r²SCAN gives Na6Ba3Zr26N39 (space group P3, trigonal) a bulk modulus B_0 of 130 GPa.
r²SCAN predicts that TiPt5Si (space group P4/mmm) has a G of 105 GPa and an E-modulus of 275 GPa.
r2SCAN+rVV10 gives Ca9Zn(AsO4)6(O2) (space group P1) a G of 36 GPa and an E-modulus of 92 GPa.
r2SCAN+rVV10 gives Y5SiTe4 (space group I4/m, tetragonal) a bulk modulus B_0 of 66 GPa.